Simulation summary

With r2SCAN+rVV10, we obtain for triclinic C₂₆H₃₈Cl₂N₂O₄Ru₂ (P-1) an electron density of states mass of 6.6 m_e, an effective density of conduction states at 300 K of 4.2e+20 per cm³, a distance to the next conduction band of 0.04 eV, a hole mass of 49 m_e, a hole density of states mass of 14 m_e and an effective density of valence states at 300 K of 1.3e+21 per cm³.

Calculations on tetragonal Ta₂LaCsO₇ (P4/mmm) with DFT (r2SCAN) yield an electron density of states mass of 1.3 m_e, an effective density of conduction states at 300 K of 3.9e+19 per cm³, a distance to the next conduction band of 0.05 eV, a hole mass of 3.0 m_e, a hole density of states mass of 5.6 m_e and an effective density of valence states at 300 K of 3.4e+20 per cm³.

With DFT (r2SCAN), we obtain for monoclinic ZnAg₂SiO₄ (Pc) an electron density of states mass of 0.35 m_e, an effective density of conduction states at 300 K of 5.2e+18 per cm³, a distance to the next conduction band of 3.27 eV, a hole mass of 4.8 m_e, a hole density of states mass of 13 m_e and an effective density of valence states at 300 K of 1.1e+21 per cm³.

Calculations on rhombohedral Bi₂PbTe₂Se₂ (R-3m) with r2SCAN+rVV10 yield an electron density of states mass of 0.15 m_e, an effective density of conduction states at 300 K of 1.4e+18 per cm³, a distance to the next conduction band of 0.77 eV, a hole mass of 0.24 m_e, a hole density of states mass of 0.22 m_e and an effective density of valence states at 300 K of 2.6e+18 per cm³.

With DFT (r2SCAN), we obtain for orthorhombic CrCoMgS₄ (Imma) an electron density of states mass of 1.6 m_e, an effective density of conduction states at 300 K of 5.3e+19 per cm³, a distance to the next conduction band of its spin of 0.00 eV, a hole mass of 4.4 m_e, a hole density of states mass of 7.1 m_e and an effective density of valence states at 300 K of 4.7e+20 per cm³.

Calculations on monoclinic ScCsP₂SeS₆ (C2) with r2SCAN+rVV10 yield an electron density of states mass of 1.5 m_e, an effective density of conduction states at 300 K of 4.8e+19 per cm³, a distance to the next conduction band of 0.40 eV, a hole mass of 2.1 m_e, a hole density of states mass of 3.0 m_e and an effective density of valence states at 300 K of 1.3e+20 per cm³.

Calculations on monoclinic C₆H₈N₂OS (P2₁/c) with r2SCAN+rVV10 yield an electron density of states mass of 8.8 m_e, an effective density of conduction states at 300 K of 6.6e+20 per cm³, a distance to the next conduction band of 0.00 eV, a hole mass of 6.7 m_e, a hole density of states mass of 7.6 m_e and an effective density of valence states at 300 K of 5.3e+20 per cm³.

With r2SCAN+rVV10, we obtain for Ba2YAlS5 (Cmc21) an electron density of states mass of 0.56 m_e, an effective density of conduction states at 300 K of 1.1e+19 per cm³, a distance to the next conduction band of 0.41 eV, a hole mass of 1.6 m_e, a hole density of states mass of 2.0 m_e and an effective density of valence states at 300 K of 7.3e+19 per cm³.

With DFT (r2SCAN), we obtain for monoclinic LiSr₂BeB₃O₈ (P2₁/c) an electron density of states mass of 0.56 m_e, an effective density of conduction states at 300 K of 1.1e+19 per cm³, a distance to the next conduction band of 0.85 eV, a hole mass of 17 m_e, a hole density of states mass of 15 m_e and an effective density of valence states at 300 K of 1.5e+21 per cm³.

Calculations on orthorhombic SnGaLiO₄ (Imma) with DFT (r2SCAN) yield an electron density of states mass of 0.35 m_e, an effective density of conduction states at 300 K of 5.1e+18 per cm³, a distance to the next conduction band of 2.78 eV, a hole mass of 1.9 m_e, a hole density of states mass of 7.5 m_e and an effective density of valence states at 300 K of 5.1e+20 per cm³.

Calculations on monoclinic IrSrF₆ (C2/m) with DFT (r2SCAN) yield an electron density of states mass of 9.0 m_e, an effective density of conduction states at 300 K of 6.7e+20 per cm³, a distance to the next conduction band of its spin of 2.78 eV, a distance to the conduction bottom of the other spin of 2.47 eV, a hole mass of 13 m_e and a hole density of states mass of 8.6 m_e.

With r2SCAN+U+rVV10, we obtain for Tl2NiMn2O6 (R-3) an electron density of states mass of 2.3 m_e, an effective density of conduction states at 300 K of 8.6e+19 per cm³, a distance to the next conduction band of its spin of 0.08 eV, a distance to the conduction bottom of the other spin of 0.36 eV, a hole mass of 0.41 m_e and a hole density of states mass of 0.26 m_e.